Simulation summary

When Cs2WZn2As4 (No. 132) is calculated with r2SCAN+rVV10, the incompressibility is 34 GPa. We ran r2SCAN on CrW3N6 (No. 12) and found that its incompressibility is 316 GPa. We ran r2SCAN on ZnWO3(TeO3) (No. 143) and found that its incompressibility is 53 GPa. When GdScVB6 (No. 51) is calculated with PBE, the incompressibility is 199 GPa. When YbMnB4 (P4/mmm) is calculated with r2SCAN, the incompressibility is 165 GPa. When ThCoSi (No. 109) is calculated with r2SCAN, the incompressibility is 122 GPa. We ran r2SCAN+rVV10 on CsPSO6 (No. 11) and found that its incompressibility is 42 GPa. When CsOs2P2 (No. 139) (nonmagnetic calculation) is calculated with r2SCAN, the incompressibility is 57 GPa. When Hg2SnSe4 (No. 7) is calculated with r2SCAN+rVV10, the incompressibility is 34 GPa. We ran r2SCAN on RePt (No. 123) and found that its incompressibility is 346 GPa. When CoB (No. 141) is calculated with PBE, the incompressibility is 298 GPa. We ran r2SCAN on Sc3CoAl3Si2 (No. 189) and found that its incompressibility is 115 GPa. When AgTaS3 (No. 63) is calculated with r2SCAN, the incompressibility is 93 GPa. We ran r2SCAN on ThNi2Si2 (No. 139) and found that its incompressibility is 160 GPa. When beta-MgAgSb (No. 129) is calculated with r2SCAN+rVV10, the incompressibility is 64 GPa. When FeNbO4 (No. 13) is calculated with r2SCAN+U, the incompressibility is 182 GPa.